First-principles data

r2SCAN+rVV10 gives Si(OEt)4 adsorbed on α-cristobalite SiO2(101) with 4.9 single silanols per nm² (0.61 intact molecules per nm²) a shortest donor-H-to-acceptor distance in O-H···O hydrogen bonds from the surface of 1.73 Å and a largest change in d(C–O) from the free to the adsorbed molecule of 0.022 Å.
r2SCAN+rVV10 gives Hf(MeCp)2Me(OMe) adsorbed on Si(100)-(2×1), with one OH and one H on each dimer, and every OH on the same side of the row (0.42 intact molecules per nm²) a shortest donor-H-to-acceptor distance in O-H···O hydrogen bonds from the surface of 1.74 Å, a largest change in d(Hf–O) from the free to the adsorbed molecule of 0.102 Å, a largest change in d(C–O) from the free to the adsorbed molecule of 0.038 Å and a largest change in d(Hf–C) from the free to the adsorbed molecule of -0.038 Å.